Calculated properties

When tetragonal VWFe₄Al₂ (P4/mmm) (superlattice with 1/1 periodicity) is calculated with DFT-PBEsol, the formation energy is -0.34 eV per atom. We ran DFT-PBE on orthorhombic PdPtNi₂Zn₄ (Pmmm) (superlattice with 1/1 periodicity) and found that its formation energy is -0.39 eV per atom. When PbSnTeSe (P4/mmm) is calculated with DFT-PBEsol, the formation energy is -0.38 eV per atom. We ran SevenNet-l3i5+D3(BJ) (machine-learned potential) on trigonal Sn₂SSe₃ (P3m1) and found that its formation energy is -0.41 eV per atom.